YTeI in Pmmn was studied in r2SCAN+rVV10 (remark: without LO-TO splitting), where its highest-frequency Γ mode without LO–TO splitting equals 185 1/cm. Within DFT-r2SCAN, TcSeS in F-43m (remark: without LO-TO splitting) is found to have a highest-frequency Γ mode without LO–TO splitting of 472 1/cm.